{"compound": "Ta2Nb", "system": "(10-10) slab, ≈12-Å-thick layer, film plane {211} in the underlying cubic frame, outermost Ta exchanged for Zr", "method": "PBEsol+DMFT", "largest lasting magnetic moment of any d shell in the paramagnetic regime [Bohr magnetons]": 0.120, "max. d-shell μ_inst [Bohr magnetons]": 1.746, "quasiparticle mass enhancement 1/Z": 1.041}
{"compound": "CoVS3", "space_group": "P2_1/m", "method": "PBEsol+DMFT", "largest lasting magnetic moment of any d shell in the paramagnetic regime [Bohr magnetons]": 0.450, "max. d-shell μ_inst [Bohr magnetons]": 1.869}
{"compound": "Hf2CoNiSi2", "space_group": "R3m", "system": "Sb_Si center (next to 3 Co and 1 Ni), 1/8 substitution", "method": "PBEsol+DMFT", "largest lasting magnetic moment of any d shell in the paramagnetic regime [Bohr magnetons]": 0.322, "max. d-shell μ_inst [Bohr magnetons]": 1.383}
{"compound": "TaNb2WC3", "space_group": "R3m", "system": "neutral W_Ta center, supercell of 28 atoms", "method": "PBEsol+DMFT", "largest lasting magnetic moment of any d shell in the paramagnetic regime [Bohr magnetons]": 0.088, "max. d-shell μ_inst [Bohr magnetons]": 1.679}
{"compound": "Ta5VCN5", "space_group": "P3m1", "system": "neutral Vac_C center, supercell of 48 atoms", "method": "PBEsol+DMFT", "largest lasting magnetic moment of any d shell in the paramagnetic regime [Bohr magnetons]": 0.000, "max. d-shell μ_inst [Bohr magnetons]": 1.691}
{"compound": "D019 WCo3", "space_group": "P63/mmc", "method": "PBEsol+DMFT", "largest lasting magnetic moment of any d shell in the paramagnetic regime [Bohr magnetons]": 0.208, "max. d-shell μ_inst [Bohr magnetons]": 1.454}
{"compound": "Fe7Co5Pd2", "space_group": "P4/mmm", "method": "PBEsol+DMFT", "largest lasting magnetic moment of any d shell in the paramagnetic regime [Bohr magnetons]": 2.536, "max. d-shell μ_inst [Bohr magnetons]": 2.765}
{"compound": "PdCu4Ni2", "space_group": "P-1", "method": "PBEsol+DMFT", "largest lasting magnetic moment of any d shell in the paramagnetic regime [Bohr magnetons]": 0.290, "max. d-shell μ_inst [Bohr magnetons]": 0.998, "quasiparticle mass enhancement 1/Z": 1.906}
{"compound": "Mg3HfCo8", "space_group": "P3m1", "method": "PBEsol+DMFT", "largest lasting magnetic moment of any d shell in the paramagnetic regime [Bohr magnetons]": 0.530, "max. d-shell μ_inst [Bohr magnetons]": 1.503}
{"compound": "BaSrRhO3", "space_group": "C2/m", "system": "(100) surface, film 13.0 angstroms in thickness", "method": "PBEsol+DMFT", "largest lasting magnetic moment of any d shell in the paramagnetic regime [Bohr magnetons]": 0.445, "max. d-shell μ_inst [Bohr magnetons]": 1.265, "quasiparticle mass enhancement 1/Z": 1.722}
{"compound": "MnFeAl2", "space_group": "Cmcm", "system": "neutral V_Fe center, supercell of 32 atoms", "method": "PBEsol+DMFT", "largest lasting magnetic moment of any d shell in the paramagnetic regime [Bohr magnetons]": 2.233, "max. d-shell μ_inst [Bohr magnetons]": 2.683}
{"compound": "WPt6Cu", "space_group": "P4/mmm", "system": "Co_Pt center (next to 4 Cu and 8 Pt), 1/24 substitution", "method": "PBEsol+DMFT", "largest lasting magnetic moment of any d shell in the paramagnetic regime [Bohr magnetons]": 1.835, "max. d-shell μ_inst [Bohr magnetons]": 1.976}
{"compound": "Mn2B", "space_group": "Fddd", "system": "(010) surface, 5.3 Å film", "method": "PBEsol+DMFT", "largest lasting magnetic moment of any d shell in the paramagnetic regime [Bohr magnetons]": 3.483, "max. d-shell μ_inst [Bohr magnetons]": 3.659}
{"compound": "MnFe6CoB4", "space_group": "Cmm2", "system": "neutral V_Fe center (next to 4 B, 10 Fe and 1 Mn), supercell of 36 atoms", "method": "PBEsol+DMFT", "largest lasting magnetic moment of any d shell in the paramagnetic regime [Bohr magnetons]": 2.712, "max. d-shell μ_inst [Bohr magnetons]": 3.090}
{"compound": "HfTi2Cr2N5", "space_group": "R3m", "method": "PBEsol+DMFT", "largest lasting magnetic moment of any d shell in the paramagnetic regime [Bohr magnetons]": 2.391, "max. d-shell μ_inst [Bohr magnetons]": 2.744}
{"compound": "Zr3Rh2NiGa3", "space_group": "P-62m", "method": "PBEsol+DMFT", "largest lasting magnetic moment of any d shell in the paramagnetic regime [Bohr magnetons]": 0.043, "max. d-shell μ_inst [Bohr magnetons]": 1.231, "quasiparticle mass enhancement 1/Z": 1.053}
{"compound": "niobium trisulfide-I", "space_group": "P-1", "system": "niobium-site vanadium (site 1 of 2), 1/8 substitution", "method": "PBEsol+DMFT", "largest lasting magnetic moment of any d shell in the paramagnetic regime [Bohr magnetons]": 0.145, "max. d-shell μ_inst [Bohr magnetons]": 1.741}
{"compound": "Ba3NiRu2Ir3Sb6", "space_group": "F222", "method": "PBEsol+DMFT", "largest lasting magnetic moment of any d shell in the paramagnetic regime [Bohr magnetons]": 0.150, "max. d-shell μ_inst [Bohr magnetons]": 1.460, "quasiparticle mass enhancement 1/Z": 1.100}
{"compound": "NbW4AlN6", "space_group": "P3m1", "method": "PBEsol+DMFT", "largest lasting magnetic moment of any d shell in the paramagnetic regime [Bohr magnetons]": 0.169, "max. d-shell μ_inst [Bohr magnetons]": 1.626}
{"compound": "MoFe4Rh", "space_group": "F-43m", "method": "PBEsol+DMFT", "largest lasting magnetic moment of any d shell in the paramagnetic regime [Bohr magnetons]": 1.319, "max. d-shell μ_inst [Bohr magnetons]": 2.169, "quasiparticle mass enhancement 1/Z": 2.924}
{"compound": "MoOBr4", "space_group": "I4", "system": "Cl_O center, 1/5 substitution", "method": "PBEsol+DMFT", "largest lasting magnetic moment of any d shell in the paramagnetic regime [Bohr magnetons]": 0.549, "max. d-shell μ_inst [Bohr magnetons]": 1.783}
{"compound": "NiFe2Se4", "system": "(001) slab, thickness ~10 Å, Te replacing the outermost Se atoms", "method": "PBEsol+DMFT", "largest lasting magnetic moment of any d shell in the paramagnetic regime [Bohr magnetons]": 2.096, "max. d-shell μ_inst [Bohr magnetons]": 2.485}
{"compound": "CrPd3Pt", "space_group": "Cm", "method": "PBEsol+DMFT", "largest lasting magnetic moment of any d shell in the paramagnetic regime [Bohr magnetons]": 3.980, "max. d-shell μ_inst [Bohr magnetons]": 4.132}
{"compound": "Zr3NiO", "space_group": "Cmcm", "method": "PBEsol+DMFT", "largest lasting magnetic moment of any d shell in the paramagnetic regime [Bohr magnetons]": 0.035, "max. d-shell μ_inst [Bohr magnetons]": 1.059, "quasiparticle mass enhancement 1/Z": 1.058}